Computed values

NaLi5F6 in C2/m, no. 12 | DFT-HSE06 | formation energy -2.99 eV per atom